Q: What does RPBE//rev-vdW-DF2 give for the reaction Si3H8* → SiH3SiH2* + SiH3* on Si-terminated CoSi2(111) precovered with 1.3 iPr-amd per nm² (1.49 nm² cell, iPr-amd: N,N'-diisopropylacetamidinate) (remark: a lower path, on which other bonds change too, may exist; only an estimate, as no saddle converged; the clean surface's cell may differ in width)?
A: The ETS(covered) − ETS(clean), both relative to the gas phase is 0.62 eV.

Q: What does r2SCAN+rVV10//rev-vdW-DF2 give for the reaction N₂H₄* + F* → NH₂NH* + HF* on Rh(111) precovered with 9.9 F per nm² (1.01 nm² cell) (remark: the same calculation in rev-vdW-DF2 missed its lab check on clean surfaces' barriers; the slab's lower magnetic state isn't used; it binds differently on the clean surface)?
A: The ETS(covered) − ETS(clean), both relative to the gas phase is -0.89 eV.

Task: estimate the rev-vdW-DF2 result for the elementary step CH₃CH₂I* ⟶ C₂H₅* + I* on a Ru(0001) surface precovered with 1,5-cyclooctadiene at 1.3 nm⁻² (1.59 nm² cell, cod: 1,5-cyclooctadiene) (remark: this method missed its lab check on clean surfaces' barriers; the clean surface's cell may differ in width; further bonds break past the saddle).
Answer: ETS(covered) − ETS(clean), both relative to the gas phase 0.17 eV

Task: estimate the optB88-vdW//rev-vdW-DF2 result for the reaction MoO₂Cl₂* + Si* → MoO₂Cl* + SiCl* on Si-terminated Mo₃Si(110) precovered with 8.9 Si per nm² (1.35 nm² cell) (remark: the same calculation in rev-vdW-DF2 missed its lab check on clean surfaces' barriers; the surface itself rearranges; the layer rearranges into a higher form than its reference, and a lower one may exist; a lower path, on which other bonds change too, may exist; further bonds break past the saddle).
Answer: ETS(covered) − ETS(clean), both relative to the gas phase 0.63 eV

Q: What does r2SCAN+rVV10//rev-vdW-DF2 give for the reaction MoF₆* + B* → MoF₅* + BF* on Mo(321) precovered with 16.2 B per nm² (1.11 nm² cell) (remark: the same calculation in rev-vdW-DF2 missed its lab check on clean surfaces' barriers; the search may have missed a lower arrangement of the layer; the clean surface's value is doubtful; it binds differently on the clean surface)?
A: The ETS(covered) − ETS(clean), both relative to the gas phase is 2.06 eV.

Task: estimate the RPBE//rev-vdW-DF2 result for the reaction AlH3(N(CH3)3)* → AlH2(N(CH3)3)* + H* on Ir(111) precovered with 1.9 hfac per nm² (1.61 nm² cell, hfac: hexafluoroacetylacetonate) (remark: the clean surface's value is doubtful; the clean surface's cell may differ in width).
Answer: ETS(covered) − ETS(clean), both relative to the gas phase 0.28 eV

Q: What does RPBE//rev-vdW-DF2 give for the Ni(CO)₄* → Ni(CO)₃* + CO* step on a mixed Al/Ni-terminated NiAl(110) slab carrying 10.7 co-adsorbed H per nm² (0.94 nm² cell) (remark: the saddle has no imaginary mode on a rigid slab; the layer rearranges into a higher form than its reference, and a lower one may exist; the clean surface was searched harder than the layer; the clean surface's value is doubtful)?
A: The ETS(covered) − ETS(clean), both relative to the gas phase is 1.52 eV.

Q: What does RPBE//rev-vdW-DF2 give for the reaction Ru(EtCp)2* → Ru(cyclo[C(CHCH3)CHCHCHCH])(EtCp)* + H* on Al-terminated RuAl(100) precovered with 6.2 CH3 per nm² (1.61 nm² cell) (remark: it binds differently on the clean surface)?
A: The ETS(covered) − ETS(clean), both relative to the gas phase is 1.13 eV.

Q: What does optB88-vdW//rev-vdW-DF2 give for the reaction Al(CH₃)₂Cl* → Al(CH₃)₂* + Cl* on Al-terminated Al₃Ti(110) precovered with 10.0 Cl per nm² (1.4 nm² cell) (remark: the same calculation in rev-vdW-DF2 missed its lab check on clean surfaces' barriers; the surface itself rearranges; counts from the reactant's rearranged layer; may include a further rebuilding of the surface; the clean surface's value is doubtful)?
A: The ETS(covered) − ETS(clean), both relative to the gas phase is 3.60 eV.

Q: What does rev-vdW-DF2 give for SiH₃Cl(ads) → SiH₃(ads) + Cl(ads) on Si-terminated RhSi(011), MnP structure with axes b < a < c, at an F precoverage of 10.1 nm⁻² (1.58 nm² cell) (remark: this method missed its lab check on clean surfaces' barriers; the layer has a lower arrangement that the search missed; the barrier may be too high, as the path starts above the reactants' lowest state; the surface itself rearranges; counts from the reactant's rearranged layer; the top may be too high, as its layer is in a higher form than the reactant's; may include a further rebuilding of the surface; a lower path, on which other bonds change too, may exist; DFT didn't follow the whole path; it binds differently on the clean surface; the clean surface's value is doubtful)?
A: The ETS(covered) − ETS(clean), both relative to the gas phase is 3.47 eV.

Task: estimate the r2SCAN+rVV10//rev-vdW-DF2 result for the reaction Ti(C6H6)2* → Ti(cyclo[CCHCHCHCHCH])(C6H6)* + H* on Si-terminated C54-TiSi2(111) precovered with 13.2 H per nm² (1.82 nm² cell) (remark: the same calculation in rev-vdW-DF2 missed its lab check on clean surfaces' barriers; the layer has a lower arrangement that the search missed; the surface itself rearranges; counts from the reactant's rearranged layer; the search may have missed a lower arrangement of the layer; may include a further rebuilding of the surface; it binds differently on the clean surface).
Answer: ETS(covered) − ETS(clean), both relative to the gas phase 0.78 eV

Task: estimate the rev-vdW-DF2 result for the reaction Mo(N(CH3)2)4* → Mo(CH3NCH2)(N(CH3)2)3* + H* on Si-terminated tetragonal MoSi2(112) precovered with 4.8 H per nm² (1.65 nm² cell) (remark: this method missed its lab check on clean surfaces' barriers; the surface itself rearranges; the clean surface was searched harder than the layer; the clean surface's value is doubtful).
Answer: ETS(covered) − ETS(clean), both relative to the gas phase -0.29 eV

Q: What does rev-vdW-DF2 give for the reaction Cu(P(CH3)3)(acac)* → Cu(P(CH3)3)* + acac* on Al-terminated θ-CuAl2(001) precovered with 16.4 H per nm² (1.83 nm² cell, acac: acetylacetonate) (remark: this method missed its lab check on clean surfaces' barriers; the surface itself rearranges; the layer rearranges into a higher form than its reference, and a lower one may exist; may include a further rebuilding of the surface; the clean surface's value is doubtful; further bonds break past the saddle)?
A: The ETS(covered) − ETS(clean), both relative to the gas phase is 1.63 eV.

Task: estimate the rev-vdW-DF2 result for the reaction Ni(CH2CHCH2)(Cp)* → Ni(CH2CHCH2)* + (Cp)* on Ni-terminated δ-Ni2Si(100) (axes b < a < c) precovered with 2.9 N(CH3)2 per nm² (1.05 nm² cell) (remark: this method missed its lab check on clean surfaces' barriers; the barrier may be too high, as the path starts above the reactants' lowest state; the layer rearranges into a higher form than its reference, and a lower one may exist; it binds differently on the clean surface).
Answer: ETS(covered) − ETS(clean), both relative to the gas phase 2.66 eV

Q: What does RPBE//rev-vdW-DF2 give for the reaction Co(iPr-amd)2* → Co(iPr-amd)* + iPr-amd* on Co/Si-terminated CoSi(100) precovered with 10.2 H per nm² (1.56 nm² cell, iPr-amd: N,N'-diisopropylacetamidinate) (remark: the clean surface was searched harder than the layer; only an estimate, as no saddle converged; may be bound too weakly, as this method favours another spin; the clean surface's value is doubtful; it binds differently on the clean surface; the top lies below the separated reactants or products)?
A: The ETS(covered) − ETS(clean), both relative to the gas phase is 1.75 eV.

Q: What does RPBE//rev-vdW-DF2 give for WOCl₄* → WOCl₃* + Cl* on H-precovered, Si-terminated tetragonal WSi₂(112) (7.2 H/nm²) (1.24 nm² cell) (remark: the layer rearranges into a higher form than its reference, and a lower one may exist; the clean surface was searched harder than the layer; DFT didn't follow the whole path; the clean surface's value is doubtful; it binds differently on the clean surface)?
A: The ETS(covered) − ETS(clean), both relative to the gas phase is 1.07 eV.